According to scalar-relativistic LDA, an isolated neutral Zr–Pb atom pair (b = 0 trajectory on the lowest electronic state found, as a function of relative translational energy) (remark: not checked against measurements; lacks spin-orbit coupling, which matters here) has a distance of closest approach (at 1 eV) of 2.045 Å, a distance of closest approach (at 3 eV) of 1.960 Å, a distance of closest approach (at 10 eV) of 1.782 Å, a distance of closest approach (at 30 eV) of 1.548 Å and a distance of closest approach (at 100 eV) of 1.251 Å.
According to HSE06 on r2SCAN+rVV10 geometries, a 5-layer stack of GaSe in AbbA BccB AbbA BccB AbbA stacking (stacking listed bottom to top, anions in uppercase) (remark: not checked against measurements) has a calculated band gap of 2.04 eV.
According to r2SCAN+rVV10, the reaction Hf(NEtMe)4 → HfC12H32N4(H)* (in which the surface's O-H bond parts, with what it took from the surface in brackets; Hf(NEtMe)4 = tetrakis(ethylmethylamido)hafnium) at a full inhibitor layer of acetylacetone (enol) (bound by Hacac + OH* → C5H7O2* + H2O; 3.3 per nm²) on a-HfO2 with a surface OH coverage of 6.7 per nm² (1.19 nm² periodic slab model) (remark: one patch of a glass that a learned potential made) has a Bader charge of the reacting O atom at the transition state of -1.32 e, a Bader charge of the reacting H atom at the transition state of 0.55 e, a Bader charge of the reacting Hf atom at the transition state of 2.42 e and a Bader charge of the reacting N atom at the transition state of -1.22 e.
At the r2SCAN with half a core hole level, an O atom (neighbours Ga at 1.81 Å (which has 4 O), Ga at 1.88 Å (5 O), Zn at 1.93 Å (5 O)) in a-In–Ga–Zn–O with cation ratio In:Ga:Zn = 2:1:2 (melt-quench model no. 3, without defects, 1 eV smearing, energy calibration from the experimental ZnO peak position) (remark: not checked against measurements; a learned potential made the glass) shows a peak cross-section of the O K-edge absorption (1st of 3 peaks) of 1.10 Mb, a peak cross-section of the O K-edge absorption (2nd of 3 peaks) of 1.02 Mb and a peak cross-section of the O K-edge absorption (3rd of 3 peaks) of 0.92 Mb.
According to transition-state theory on r2SCAN+rVV10, the reaction Ru(C6H6)(chd) → Ru(C6H6)* + chd (Ru(C6H6)(chd) = (benzene)(1,3-cyclohexadiene)ruthenium) on AlN(0001) with 0.75 ML NH2 + 0.25 ML NH3 on the surface Al atoms (surface cell area 1.00 nm², p = 10 Pa) (remark: not checked against measurements; the polar slab has an unscreened field) has a Arrhenius activation energy of desorption of the gaseous product (250 °C) of 0.56 eV, a log10 of the prefactor of desorption of the gaseous product in s⁻¹ (250 °C) of 16.3 and a log10 of the rate constant of desorption of the gaseous product in s⁻¹ (250 °C) of 10.9.
At the ωB97M(2)//PBE0-D3(BJ) level, the gas-phase reaction CH3C(CH3)C(CH3)CH3 → dmbd + H2 (dmbd: 2,3-dimethylbutadiene) (remark: not checked against measurements) shows a reaction enthalpy at 298 K of 116.4 kJ/mol.
According to r2SCAN, an O atom (bonded to 1 In and 2 Ga at 1.85 to 2.09 Å) in a-In–Ga–Zn–O with cation ratio In:Ga:Zn = 2:2:1 (pristine, quenched model 6) (remark: such values missed their lab check; a learned potential made the glass) has a quadrupole coupling C_Q of ¹⁷O of 5.20 MHz and a field-gradient asymmetry η of 0.56.
At the r2SCAN ΔSCF on r2SCAN+rVV10 geometries level, a surface Ir atom (bonded to 9 Ir, and to Cl of the adsorbate; level with the adsorbate-free surface's top heavy atom; one of 4 alike) beside reacted SiMeCl3 (split into CH3Cl2Si (on Ir) and Cl (on Ir)) on clean (111) surface of iridium (adsorbed at a surface density of 0.98 × 10¹⁴ per cm²) (remark: its lab check passed, but had no case like this; other products may be lower) shows a core-level Ir 4f7/2 binding energy (from the Fermi level, calibrated to one measured line) of 60.44 eV, a core-level Ir 4f7/2 binding-energy shift (relative to the substrate's own line) of -0.37 eV, an initial-state part of the Ir 4f7/2 shift (relative to the substrate's own line) of -0.36 eV and a final-state (screening) part of the Ir 4f7/2 shift (relative to the substrate's own line) of -0.01 eV.